InAlP2 (P-4m2) with 3.12% Se substitution for P (6.8×10²⁰ cm⁻³), ordered alloy, neutral dopants in a periodic supercell, undoped r2SCAN lattice parameters
functional: DFT (r2SCAN)
remark: the same calculation in HSE06 missed its lab check
change from spin-orbit coupling in the optical effective mass (undoped host with as many electrons in rigid bands): 1 %

one Cl atom on free-standing monolayer h-BN with a vacancy cluster of one B and its three nearest neighbours, activated complex for permeation
functional: r2SCAN+rVV10
remark: bonds of the sheet break open
distance from the sheet's mid-plane: 0.00 Å
Bader charge of Cl: -0.75 e
magnetic moment in the PAW sphere of Cl: 0.00 μB
shortest distance from the guest Cl to the sheet's B: 1.80 Å
largest displacement of an atom of the sheet: 0.43 Å
deformation energy of the sheet: 2.42 eV

β-Si3N4(0001) with 6.0 NH2 and 6.0 NH per nm², band of the antisymmetric Si-N stretch of N bonded to Hf and two Si (one mode per cell) at the reacting site after the step N-H* + HfI4 → N-HfI3* + HI, 1.5 nm² cell
functional: r2SCAN+rVV10
remark: not checked against measurements; the product may have lower forms
infrared intensity (per cell, field normal to the surface): 55 km/mol

gaseous CH2=CHCN, name: acrylonitrile
functional: binary-encounter-Bethe (BEB) theory on G0W0 levels//ωB97X-D3(BJ)
remark: not checked against measurements
electron energy at the peak of the ionization cross section: 80 eV

a-In–Ga–Zn–O with cation ratio In:Ga:Zn = 3:2:1, O atom (bonded to 2 In and 2 Zn; to 2 In, 1 Ga and 2 Zn without the defect; 3.25 Å from the defect) at interstitial H (charge +1; as a hydroxyl; nearest metals In at 2.5 Å, Zn at 2.5 Å, Zn at 2.8 Å, In at 2.9 Å and In at 3.0 Å)
functional: DFT (r2SCAN)
remark: not checked against measurements; a learned potential made the glass; without the cell's charged background, about 0.2 eV higher per unit of positive charge; with the core hole its sign may differ
initial-state O 1s binding-energy shift (relative to its element's mean in the defect-free film): -0.15 eV
initial-state O 1s binding-energy shift (relative to the same atom without the defect): 0.36 eV

gaseous Ta(NH2)4, name: tetraamidotantalum
functional: binary-encounter-Bethe (BEB) theory on G0W0 levels//ωB97X-D3(BJ)
remark: not checked against measurements
peak total electron-impact ionization cross section: 18.5 Å²
electron energy at the peak of the ionization cross section: 70 eV

Ge dangling bond with two Ge and one O back bonds near the Ge(001)/Al2O3 interface, 0.3 Å into the Ge from interface 2, the lower (001) face of Ge against Al2O3, total charge 0, reaction: Ge-H + H2O → Ge-OH + H2
functional: RPBE
remark: one path at one site in one model; not checked against measurements
forward barrier: 1.63 eV
reverse barrier: 0.66 eV
reaction energy (final less initial state): 0.97 eV

TiAlN2 (space group I41/amd), I interstitial migration, at rest I takes a site of N and pushes that atom out, in the fastest direction, within the (001) plane, under 1 bar of I2, as if the solution stayed dilute and no compound formed
functional: r2SCAN+rVV10 + harmonic transition-state theory on rescaled r2SCAN geometries and vibrations
remark: not checked against measurements; the small cell strains the interstitial, raising its energy; the small cell strains the saddle, raising its energy; one saddle of the network is mostly a move of host atoms, with an assumed prefactor; a lower path may have been missed; reaching this path from the most stable site may cost more
log10 of the permeability in atoms/(m s) (100 °C): -234.0
log10 of the permeability in atoms/(m s) (400 °C): -122.4
log10 of the permeability in atoms/(m s) (800 °C): -70.5

wurtzite aluminum nitride (space group P63mc), Fe on the Al site (Fe_Al), charge 0, spin 5/2, about C3v symmetry, nucleus: N with 4 Al at 1.89 to 1.90 Å, 3.07 Å from the atom with the most spin
functional: DD-PBE0 on HSE06 geometries
isotropic ¹⁴N hyperfine coupling a: 0.08 MHz
axial ¹⁴N hyperfine coupling b (A∥ = a + 2b): 0.24 MHz
quadrupole coupling eQVzz/h of ¹⁴N: 0.03 MHz
net spin on the atom (in its Voronoi cell): 0.008 electrons

pristine (110) facet of rutile-type SnO2, Si atom (in C3H9Si; bonded to 3 C, and to O of the surface) of reacted SiMe3Cl (split into C3H9Si (on O) and Cl (on Sn)), surface coverage 0.78 nm⁻²
functional: PBEsol ΔSCF on r2SCAN+rVV10 geometries
remark: not checked against measurements; other products may be lower
core-level Si 2p3/2 binding-energy shift (relative to Si bonded to 3 C and Cl in gaseous SiMe3Cl): -0.39 eV

rock-salt MgO with 8 Be for Mg in 16 formula units, one quasi-random cell, stress-free, space group P1, pseudocubic axes a ≤ b ≤ c, single domain at 0 K and fixed strain
functional: r2SCAN+rVV10 with PBEsol's Born charges and ε∞
remark: this method missed its lab check; the rock-salt cell is probably only metastable; the rock-salt cell is far from its ideal form; r2SCAN+rVV10 misses the rise in permittivity seen in real (Be,Mg)O films
mean static permittivity: 8.95
static permittivity along a: 9.39
static permittivity along b: 8.37
static permittivity along c: 9.09

near-interface Ga_As in the pseudomorphic In0.5Ga0.5As/InP(001) heterostructure, in the In0.5Ga0.5As, 9.6 Å away from interface 2, site bonded to 2 gallium and 2 indium atoms
functional: DFT (r2SCAN)
remark: one site in one model; shallow levels aren't counted
stable charge across the gap of In0.5Ga0.5As: 0.00 e

regular interfacial Si-N bond at polar 4H-SiC faces covered by nitrided SiO2, 1.2 Å into the 4H-SiC from interface 2, the C face, (000-1), of 4H-SiC against nitrided SiO2, total charge 0, reaction: among the atoms of Si-N + H2O, a step that breaks O-H and forms N-H and Si-O
functional: DFT (r2SCAN)
remark: one path at one site in one model; not checked against measurements
energy of the initial state relative to the neutral site alone and H2O in the gas: 0.92 eV
energy of the final state relative to the neutral site alone and H2O in the gas: 1.06 eV

am-Ga2O3, O atom (bonded to 3 Ga; 3.57 Å from the defect) at interstitial H (charge +1; as a hydroxyl; nearest metals Ga at 2.3 Å, Ga at 2.4 Å, Ga at 2.7 Å, Ga at 2.7 Å and Ga at 3.0 Å)
functional: DFT (r2SCAN)
remark: not checked against measurements; a learned potential made the glass; without the cell's charged background, about 0.2 eV higher per unit of positive charge; with the core hole its sign may differ
initial-state O 1s binding-energy shift (relative to its element's mean in the defect-free film): 0.66 eV
initial-state O 1s binding-energy shift (relative to the same atom without the defect): 0.21 eV

Zn2SnO4 (P4122) with Zr on 6.25% of the Zn sites (1.5×10²¹ cm⁻³), periodic array of neutral dopants, site beside 6 O, at the undoped r2SCAN lattice, site symmetry 2, no spin-orbit coupling
functional: LAK on r2SCAN geometries
remark: not checked against measurements; another form is close in energy, and other methods may prefer it
shift of the valence band edge on doping (aligned at the host's cores): -0.096 eV
spectral weight kept by the valence band edge: 84 %
share of the valence band edge on Zr: 0.2 %
shift of the conduction band edge on doping (aligned at the host's cores): -0.061 eV
spectral weight kept by the conduction band edge: 97 %
share of the conduction band edge on Zr: 1.0 %

monoclinic hafnium oxide (space group P21/c), Ta-H pair (Ta_Hf–H_i), charge -1, spin 1/2, about C1 symmetry, nucleus: Hf with 7 O at 2.07 to 2.25 Å, 3.49 Å from the atom with the most spin
functional: r2SCAN on HSE06 geometries
remark: hardly checked against measurements for such a metal; the isotropic part lacks core polarization
isotropic ¹⁷⁷Hf hyperfine coupling a: 7.90 MHz
axial ¹⁷⁷Hf hyperfine coupling b (A∥ = a + 2b): 0.32 MHz

La2Si2O7 in non-crystalline form, reaction La-O + HCl → La-Cl + H-O of one molecule with one La-O bond, one representative scissile bond (2.46 Å), attacked La centre bound to 6 O, leaving-group O bound to 1 Si and 2 La at 120° and 132° to the scissile bond
functional: PBE0-D3(BJ) on r2SCAN+rVV10 geometries
remark: a learned potential made the glass
calculated gap of the cell at Γ (before the molecule comes): 6.68 eV

TiN(111) where the next N layer is entirely NH, reaction N-H* + TiF4 → N-TiF3* + HF (first ligand exchange), A = 0.93 nm² per surface cell
functional: r2SCAN+rVV10
remark: this method missed its lab check on barriers; a higher saddle may lie on the way; the saddle covers only a later part of the step; the saddle covers only part of the step
reverse barrier (from the adsorbed products): 0.06 eV

Fe (iron) (space group Im-3m), brittle cleavage along a (100) sheet of Sb solutes occupying Fe lattice sites, antimony sheet concentration 3.22/nm², equivalent to 1 in every 4 primitive planar cells, neutral supercell, split at an interlayer distance of 1.39 Å
functional: r2SCAN+rVV10 on rescaled PBEsol geometries
remark: not checked against measurements
relaxed work of separation (both faces together): 4.33 J/m²

zinc-blende GaAs (space group F-43m), Se on As's site next to interstitial H, charge +1, spin 1/2, about C3v symmetry, nucleus: Ga with 1 H at 1.69 Å and 3 As at 2.42 Å, 3.45 Å from the atom with the most spin
functional: hybrid DFT (HSE06)
remark: this charge is never the stable one; the isotropic part lacks core polarization
principal ⁶⁹Ga hyperfine value (smallest in size): 271 MHz
principal ⁶⁹Ga hyperfine value (middle in size): 271 MHz
principal ⁶⁹Ga hyperfine value (largest in size): 513 MHz

α-cristobalite SiO2(101) with 4.9 single silanols per nm², reaction O-GeF3* + H2O → O-GeF2(OH)* + HF (co-reactant's ligand exchange; following O-H* + GeF4 → O-GeF3* + HF; the grafted Ge is bonded to one O of the surface), 1.63 nm² cell
functional: transition-state theory on HSE06-D3(BJ)//r2SCAN+rVV10 with a CCSD(T) cluster correction
remark: r2SCAN+rVV10 missed its lab check on barriers; a higher saddle may lie on the way; the products lie above the transition state
log10 of the rate constant of crossing the barrier in s⁻¹ (from the adsorbed state, 300 °C): 8.4
log10 of the rate constant of crossing the barrier in s⁻¹ (from the adsorbed state, 400 °C): 8.9

gaseous HfCl3(NMe2), name: trichloro(dimethylamido)hafnium
functional: G0W0@ωB97X-D3(BJ)//ωB97X-D3(BJ)
remark: not checked against measurements
binding energy of occupied level 1 (counted from the highest, with levels of like energy grouped): 9.5 eV
binding energy of occupied level 2 (counted from the highest, with levels of like energy grouped): 11.6 eV
binding energy of occupied level 3 (counted from the highest, with levels of like energy grouped): 11.8 eV
binding energy of occupied level 4 (counted from the highest, with levels of like energy grouped): 11.9 eV
binding energy of occupied level 5 (counted from the highest, with levels of like energy grouped): 12.1 eV
binding energy of occupied level 6 (counted from the highest, with levels of like energy grouped): 12.5 eV

Ni3Al (trinickel aluminide) (space group Pm-3m), I at an interstitial site (I_i), another low site, I takes a site of Al and pushes that atom out, I next to 11 Ni, one Al atom moved from its own site to a site of Ni, host Ni displaced off the lattice sites, 0.32 Å from the nearest ideal Al site
functional: DFT (r2SCAN)
remark: run without spin, though r2SCAN would give the crystal moments
vibrational energy ħω of I in the fixed host (lowest of three modes): 18 meV
vibrational energy ħω of I in the fixed host (middle of three modes): 19 meV
vibrational energy ħω of I in the fixed host (highest of three modes): 27 meV

a Si dangling bond (backed by two Si and one O) with added OH near the interface of SiO2 on Si(001), 1.3 Å into the Si from interface 1
functional: hybrid DFT (HSE06)
remark: one site in one model; the site was built around H, so may be tight; a lower structure may be missing; its depth differs with its charge; not checked against measurements
binding energy (positive if bound) relative to a free OH radical (charge 0 before and after): 5.16 eV
binding energy (positive if bound) relative to a free OH radical (Fermi level at the VBM of Si): 4.88 eV
binding energy (positive if bound) relative to a free OH radical (Fermi level at mid-gap of Si): 5.16 eV
binding energy (positive if bound) relative to a free OH radical (Fermi level at the CBM of Si): 5.16 eV

CoH(PF3)4* → Co(PF3)4* + H* on Si-precovered Co/Si-terminated CoSi(100) (12.8 Si/nm²), in-plane cell area 1.56 nm²
functional: RPBE//rev-vdW-DF2
remark: no saddle was found on the path
energy of the proposed path's top above the separately adsorbed products: 1.34 eV
energy of the proposed path's top relative to the gas-phase reactant: 0.86 eV

Ba,Ta co-doped antipolar orthorhombic Pbca ZrO2 with 6.25% Ba and 12.5% Ta on the cation sites, zero external stress, random alloy modelled by one Zr26Ta4Ba2O64 SQS
functional: r2SCAN+rVV10
remark: not checked against measurements
energy relative to the polar Pca21 phase: -15.3 meV per formula unit

ordered Hf0.5Zr0.5O2 (space group Pc), Al-W pair (Al_Zr–W_Hf), polar orthorhombic phase, Hf and Zr in alternate (001) planes, charge -1, spin 1, about C1 symmetry, nucleus: Al with 6 O at 1.89 to 2.08 Å, part of the defect, 3.19 Å from the atom with the most spin
functional: DD-PBE0 on HSE06 geometries
quadrupole coupling eQVzz/h of ²⁷Al: 2.53 MHz
net spin on the atom (in its Voronoi cell): 0.005 electrons

a-In–Ga–Zn–O with cation ratio In:Ga:Zn = 3:1:2, Ga atom (neighbours O at 1.86, 1.91, 1.98 and 2.13 Å; H at 1.66 Å; nearest metal Zn at 3.15 Å; 1.66 Å from the defect) at an O vacancy holding two H (charge 0; as two H on metals; the missing O was bonded to 2 In, 1 Ga and 1 Zn; nearest metals In at 2.0 Å, In at 2.2 Å, Ga at 2.3 Å, Zn at 2.8 Å and Ga at 3.3 Å)
functional: HSE06 ΔSCF on r2SCAN geometries
remark: not checked against measurements; a learned potential made the glass; includes a lasting rearrangement of the glass
core-level Ga 2p binding-energy shift (relative to its element's mean in the defect-free film): 0.06 eV

near-interface V_O, SiO2 on Si-strained Si0.5Ge0.5(001), 0.9 Å into the Si0.5Ge0.5 from interface 1, total charge 0, reaction: Si-Si + H2O → Si-OH + H-Si
functional: r2SCAN + harmonic transition-state theory
remark: one path at one site in one model; the bonds that change differ from those named; the reactants have a lower arrangement; only H's modes are counted, with one too many at the saddle; no tunnelling; not checked against measurements
kinetic isotope effect on the forward rate, hydrogen over deuterium (at 125 °C): 1.6
kinetic isotope effect on the forward rate, hydrogen over deuterium (at 400 °C): 1.3

Re3/Rh(111), putative global minimum, unreacted with the surface
functional: RPBE
remark: the same calculation in r2SCAN+rVV10 missed its lab check
binding energy per atom against isolated adatoms (positive if bound): 0.78 eV
energy to detach one atom as an isolated adatom: 1.55 eV
energy per atom relative to the bulk metal: 1.67 eV
binding energy per atom against free atoms (positive if bound): 5.37 eV

ordered Mg0.5Zn0.5Se (space group P-4m2), W on the Mg site (W_Mg), ordered alloy, chemical potentials referenced to the elemental phases
functional: r2SCAN+rVV10 with HSE06 band edges
remark: not checked against measurements
formation energy with Fermi level in mid gap: 5.28 eV
most stable charge with Fermi level in mid gap: 2 e

N vacancy near the interface of SiO2 on Si3N4 (model 2), a-Si3N4 side, 2.2 Å from interface 2, site with 3 Si nearest neighbors
functional: HISS
remark: one site in one model; the defect moves or rebonds away from this site; the same calculation in HSE06 missed its lab check
effective correlation energy U (charge -2): -0.35 eV